Computed values

trigonal YCrNpO$_6$ (yttrium chromium neptunium oxide) (P$\bar{3}$1c) by r2SCAN+U -> electric field gradient V$_{zz}$ at O -3.95 ×10²¹ V/m², O quadrupolar asymmetry parameter η$_Q$ 0.57, unsigned quadrupole coupling constant (QCC) of O 2.44 MHz, highest NQR transition frequency for O 0.694 MHz